Calculations on Mg14CoSn in P-6m2, no. 187 with DFT-r2SCAN yield a largest spin moment within a sphere of 1.85 μB. With DFT-r2SCAN, we obtain for Zr2PTe in R3m, no. 160 an elastic constant (C11) of 175 GPa, an elastic constant (C12) of 52.1 GPa, an elastic constant (C13) of 83.3 GPa, an elastic constant (C33) of 191 GPa, an elastic constant (C44) of 76.4 GPa and an elastic constant (C14) of -15.2 GPa.